We ran r2SCAN+rVV10 on MgNi4Sb in F-43m, #216 and found that its ΔHf is -0.07 eV/atom.

When GaH4Na in F-43m, #216 is calculated with GAM, the ΔHf is 0.02 eV/atom.

When ordered NaAl0.5In0.5H4 in Amm2, #38 is calculated with r²SCAN, the ΔHf is -0.11 eV/atom.

We ran optB88-vdW on InPd2Zn in Fm-3m, #225 and found that its ΔHf is -0.48 eV/atom.

When AgAl2AsSe2 in I-4m2, #119 is calculated with GGA-PBEsol, the ΔHf is -0.50 eV/atom.

When SrPdZn3 in I4mm is calculated with r²SCAN, the ΔHf is -0.40 eV/atom.

When ordered Hg0.25Zn0.75S0.5Te0.5 in P3m1, #156 is calculated with SCAN (remark: doubtful: it includes the strain energy of another functional's geometry), the ΔHf is -0.49 eV/atom.

We ran HSE on Nb2WAu2 in I4/mmm and found that its ΔHf is -0.13 eV/atom.

We ran r²SCAN on Sr3Ti2ZrO9 in P-3m1 and found that its ΔHf is -3.48 eV/atom.

When Ca2LaNbO6 in R3, #146 is calculated with r²SCAN, the ΔHf is -3.31 eV/atom.

We ran GGA-PBEsol on F4Rb2Ta in Fmmm, #69 and found that its ΔHf is -2.08 eV/atom.

When Au2GaSb in R-3m, #166 is calculated with optB88-vdW (remark: doubtful: it includes the strain energy of another functional's geometry), the ΔHf is -0.09 eV/atom.